Computed values

compound; case; functional; remark; result
a free-standing (001) film of 6 cation layers cut from α-PbO2-type (Pbcn) TiO2; indexed on a 4.5 × 5.5 × 4.9 Å cell, 2×1 cell, with 3 H2O taken up on each face per 50 Å² cell; PBEsol on r2SCAN+rVV10 geometries; "not checked against measurements; these methods wrongly put other TiO2 phases below rutile"; "energy relative to the bulk rutile (P42/mnm) phase and free H2O at 0 K -34.4 meV per cation; energy of the crystal that it was cut from relative to the bulk rutile (P42/mnm) phase -23.0 meV per cation"
free-standing rutile (P42/mnm) GeO2(001) slab with 10 cation layers; cell: 2×2, cell area: 78 Å², H2O uptake: 4 per face per cell; r2SCAN+rVV10; not checked against measurements; energy relative to the bulk rutile (P42/mnm) phase and free H2O at 0 K 160.3 meV per cation